DFT results

compound, space group, system, method, remark, zinc-67 hyperfine interaction along the principal axis of weakest coupling [MHz], middle ⁶⁷Zn A-tensor principal value (ordered by magnitude) [MHz], ⁶⁷Zn A-tensor principal value (largest by magnitude) [MHz]
AlN (aluminum nitride), -, "Zn–vacancy complex (Zn_Al–Vac_Al), charge 0, spin 1, about Cs symmetry, nucleus: Zn with 4 N at 1.98 to 2.04 Å, part of the defect, 3.16 Å from the atom with the most spin", HSE06, the ground state is unsure; may be spin-contaminated; the isotropic part lacks core polarization, 8.67, 9.45, 12.3
Si (silicon), -, "Zn–Na complex (Zn_Si–Na_i), charge 0, spin 1/2, about Cs symmetry, nucleus: Zn with 4 Si at 2.29 to 2.71 Å and 1 Na at 2.50 Å, part of the defect, 2.71 Å from the atom with the most spin", HSE06, probably depends on the cell's size; the isotropic part lacks core polarization, 6.14, -14.4, -14.6
bixbyite indium oxide, -, "N–Zn complex (N_O–Zn_In), charge +2, spin 1, on the In site with 6 O at a mean 2.19 Å, about C1 symmetry, nucleus: Zn with 4 O at 1.98 to 2.10 Å and 1 N at 2.21 Å, part of the defect, 2.21 Å from the atom with the most spin", HSE06, the isotropic part lacks core polarization, 2.40, -2.68, -3.77
wurtzite ZnO, P63mc, "K on Zn's site, charge 0, spin 1/2, about Cs symmetry, nucleus: Zn with 4 O at 1.96 to 1.99 Å, 3.34 Å from the atom with the most spin, mean of 2 alike", HSE06, the isotropic part lacks core polarization, -0.90, -1.14, -1.18